Simulation summary

NiSi2 (Fm-3m) | r2SCAN meta-GGA | shear modulus: 58 GPa | Young's modulus: 156 GPa
CoNi3 (Pmma), (021) face | r2SCAN meta-GGA | work function: 4.80 eV
P6/mmm LaZn5(10-10) on a Fm-3m CdF2(111) substrate | r2SCAN+rVV10 (remark: this method failed a lab check: work of separation) | work of separation: 1.92 J/m²
P42/mnm MgF2(100) on a P2/c YTaO4(010) substrate | r2SCAN+rVV10 | work of separation: 1.36 J/m² | shortest distance across: 2.09 Å | interface dipole: 0.619 eV
single-layer WSe2 in contact with Re(0001) | r2SCAN+rVV10 with HSE06 band edges (remark: this method failed a lab check: a barrier's change between two contacts, against spectra) | electron barrier: 0.689 eV | hole barrier: 1.06 eV
P-4m2 AlGaAs2(001) [zincblende (100)]/P-43m Cu3VSe4(100) heterojunction | r2SCAN+rVV10 with HSE06 band edges | valence offset (film less substrate): 0.694 eV | conduction offset (film less substrate): 0.748 eV
Fm-3m Ag(100) on a P42/mnm MgSb2O6(001) substrate, fit 2 | r2SCAN+rVV10 | shortest distance across: 2.32 Å | interface dipole: -1.62 eV
Zn0.4375Hg0.5625Te/MgTe0.75Se0.25 on a (001) GaSb substrate | HSE06+SOC | electron barrier from the first layer into the second: 1.15 eV | hole barrier from the first layer into the second: 1.07 eV | computed first layer's gap: 0.539 eV | computed second layer's gap: 2.76 eV
SrCu2SiS4 (P3121), partner: Ag(111) | r2SCAN+rVV10 | work of adhesion to Ag(111) by r2SCAN+rVV10: 0.54 J/m² | wetting ratio with Ag(111) by r2SCAN+rVV10: 0.23 | energy of the interface with Ag(111) by r2SCAN+rVV10: 1.30 J/m²
Cd3TeS2 (Fdd2) | r2SCAN+rVV10 | magnetic moment: 0.00 μB per atom
Na7CuTa4Sb4O24 (P-4) | HSE06 hybrid DFT | computed band gap: 1.94 eV
P42/nmc ZrO2(001) contacted by Imm2 Cu2SnTe3(010), fit 3 | r2SCAN+rVV10 with HSE06 band edges (remark: this method failed a lab check: a barrier's change between two metals on one substrate) | electron barrier: 1.48 eV | hole barrier: 4.21 eV
2D heterostructure SiH/BiTeCl | HSE06 with r2SCAN's spin-orbit shift (remark: unreliable, as it has next to no gap) | computed lower sheet's gap: 1.54 eV | computed upper sheet's gap: 2.91 eV
Pnma PdSi(011) on I41/amd TiO2(101) | r2SCAN+rVV10 | shortest distance across: 1.65 Å | interface dipole: -0.159 eV
Fm-3m SrCl2(111) contacted by R-3m Sb(0001) | r2SCAN+rVV10 with HSE06 band edges (remark: this method failed a lab check: a barrier's change between two metals on one substrate) | electron barrier: 2.76 eV | hole barrier: 3.89 eV
P4132 Nb3Al2C(110) on a Fm-3m HgF2(110) substrate | r2SCAN+rVV10 | shortest distance across: 1.72 Å | interface dipole: -1.54 eV
P6/mmm ZrB2(0001) on P63mc AlN(0001)A | r2SCAN+rVV10 (remark: this method failed a lab check: work of separation) | work of separation: 4.33 J/m²
Fm-3m LiF(100) on a P213 FeSi(100) substrate | r2SCAN+rVV10 | work of separation: 0.372 J/m² | shortest distance across: 2.37 Å | interface dipole: -1.20 eV
R-3m CaCN2(01-12) on R-3m Ca2AsI(10-14) | r2SCAN+rVV10 with HSE06 band edges | valence offset (film less substrate): -1.80 eV | conduction offset (film less substrate): 0.953 eV
P63mc ZnO(10-10) on R-3c TeO3(01-12) | r2SCAN+rVV10 with HSE06 band edges | valence offset (film less substrate): 1.78 eV | conduction offset (film less substrate): 1.15 eV
2D heterostructure PdSe2/MoSSe | r2SCAN+rVV10 with HSE06 band edges (remark: this method failed a lab check: barrier for holes) | hole barrier from the lower sheet into the upper: 0.363 eV
Fm-3m PbF2(111) contacted by Fm-3m Au(111), fit 3 | r2SCAN+rVV10 with HSE06 band edges (remark: this method failed a lab check: a barrier's change between two metals on one substrate) | electron barrier: 3.00 eV | hole barrier: 2.43 eV
R-3m Ti8C5(0001) on a Fm-3m Li2S(111) substrate | r2SCAN+rVV10 | shortest distance across: 2.57 Å | interface dipole: 3.57 eV
P63/mmc MoTe2(0001)/F-43m BeS(111)B heterojunction | r2SCAN+rVV10 with HSE06 band edges | valence offset (film less substrate): 0.826 eV | conduction offset (film less substrate): -2.04 eV
Cmcm MgTi2O5(110) on a Pbcn BiVO4(010) substrate | r2SCAN+rVV10 | work of separation: 0.860 J/m² | shortest distance across: 2.03 Å | interface dipole: -0.622 eV
Fm-3m Ca(110) on a F-43m ZnS(110) substrate | r2SCAN+rVV10 | shortest distance across: 2.70 Å | interface dipole: -1.53 eV
Pm-3m TmTl(100) on a Pnma CaTiO3(010) substrate, fit 4 | r2SCAN+rVV10 | shortest distance across: 2.27 Å | interface dipole: -0.442 eV
Pm-3m LaZn(110) on a F-43m AlSb(110) substrate | r2SCAN+rVV10 | shortest distance across: 2.62 Å | interface dipole: -1.02 eV
Mg3S4 (P-3m1) | r2SCAN meta-GGA | formation energy: -1.36 eV per atom
Pm-3m PaIr3(100) on a P4/nmm LaOBr(001) substrate | r2SCAN+rVV10 | shortest distance across: 2.66 Å | interface dipole: 0.341 eV
P63mc AlN(0001)A contacted by Fm-3m YH2(111), fit 2 | r2SCAN+rVV10 with HSE06 band edges (remark: this method failed a lab check: a barrier's change between two metals on one substrate) | hole barrier: 3.71 eV
C2/m TiO(001) on R-3m Ba2PCl(0001) | r2SCAN+rVV10 | shortest distance across: 2.51 Å | interface dipole: -0.0861 eV